| Crystal | Space group | System | Method | Near-Fermi-level density of states (DOS, window half-width ≈ 0.4 eV) [states/eV per atom] |
|---|---|---|---|---|
| Ge3Mo2Si5W2 | Pm, No. 6 | neutral vacant molybdenum site (VMo) (next to 5 Ge and 5 Si), 24-atom simulation cell | r²SCAN | 0.143 |
| CNZr2 | R-3m, No. 166 | - | GGA-PBEsol | 0.250 |
| Al3NiPt | Cm, No. 8 | neutral vacant platinum site (VPt), biaxial ε_∥ = -0.5% on (11-20), 30 atoms/cell | GGA-PBEsol | 0.275 |
| S2Se2TiZr | P-3m1, No. 164 | - | r²SCAN | 0.137 |